KIrSe2 (No. 166) by PBEsol => bulk modulus B 61 GPa
Cu3VSTe3 (No. 160) by r2SCAN => bulk modulus B 38 GPa
Ni3CuAl2 (Cmmm) by MACE-MPA-0 (machine-learned potential) => bulk modulus B 154 GPa
Mg2Sc2Pd (No. 139) by PBEsol => bulk modulus B 60 GPa
Au2SnBi (No. 187) by PBEsol => bulk modulus B 90 GPa
Ta2Pd (P4/nmm) by PBEsol => bulk modulus B 218 GPa
CaZnAsH (No. 166) by PET-OMat-S (machine-learned potential) => bulk modulus B 54 GPa
BeZn4Se3Te2 (No. 44) by PBEsol => bulk modulus B 61 GPa
Ag6SnSb (P-6m2) by MACE-MPA-0 (machine-learned potential) => bulk modulus B 67 GPa
PdAg2GaF6 (No. 2) by SevenNet-l3i5 (machine-learned potential) => bulk modulus B 37 GPa
CsKO8Cl2 (No. 166) by SevenNet-l3i5 (machine-learned potential) => bulk modulus B 13 GPa
La3In5 (No. 63) by PBEsol => bulk modulus B 56 GPa
CdHg3S2Se2 (No. 38) by r2SCAN => bulk modulus B 54 GPa
LiAgHgBr4 (No. 82) by r2SCAN => bulk modulus B 14 GPa
ZrTa3Ga2 (Fmm2) by PBEsol => bulk modulus B 179 GPa
Sc3SbSe2 (No. 15) by PBEsol => bulk modulus B 82 GPa
CaFePN (P4/nmm) by r2SCAN => bulk modulus B 147 GPa
InAlGa4PAs5 (No. 8) by PET-OMat-S (machine-learned potential) => bulk modulus B 60 GPa
Hg2PoTe (No. 123) by r2SCAN => bulk modulus B 51 GPa
Cu2ZrS3 (No. 12) by PBEsol => bulk modulus B 61 GPa
Ta3V8Au (No. 156) by SevenNet-0 (machine-learned potential) => bulk modulus B 193 GPa
IrBiSb (P21/c) by PET-OMat-S (machine-learned potential) => bulk modulus B 103 GPa
HfSi2C3 (P3m1) by SevenNet-0 (machine-learned potential) => bulk modulus B 197 GPa
ScIn3C2S2 (R-3m) by PET-OMat-S (machine-learned potential) => bulk modulus B 103 GPa
La2Sc2BiSb (No. 107) by PBEsol => bulk modulus B 65 GPa
CsRbNa4Ag6P4 (No. 10) by PET-OMat-S (machine-learned potential) => bulk modulus B 26 GPa
ScAgTe2O8 (No. 65) by MACE-MPA-0 (machine-learned potential) => bulk modulus B 116 GPa
CuHg2GaS4 (I-4) by PBEsol => bulk modulus B 72 GPa
InGaAl2Se6 (No. 8) by PET-OMAD-S+D3(BJ) (machine-learned potential) => bulk modulus B 43 GPa
Li2BaAsP (Fmm2) by vdW-DF-cx => bulk modulus B 42 GPa
Hf4In2BN (No. 164) by PET-MAD-S 1.6 (machine-learned potential) => bulk modulus B 99 GPa
InAl2P3 (Cc) by PET-OMAD-S (machine-learned potential) => bulk modulus B 76 GPa